Calculated properties

At the r2SCAN on an unrelaxed geometry taken from a crystal level, gaseous Cr(C17H23)2 (C17H23 has SMILES CC(C)(C)c1c[c-](C(C)(C)C)c2ccccc12) (corresponding to the crystal of space group P21/c with a primitive cell of 4 formula units) shows an energy difference E(S = 2) minus E(S = 1) of 47 kJ/mol and an energy difference E(S = 0) minus E(S = 1) of 105 kJ/mol.